Calculated properties

DFT-LDA run on Ti3Zn2Si (space group P4/mmm) finished: formation energy per atom = -0.4 eV/atom
rSCAN run on Pt5AgP (space group P4/mmm) (remark: doubtful: it includes the strain energy of another functional's geometry) finished: formation energy per atom = -0.2 eV/atom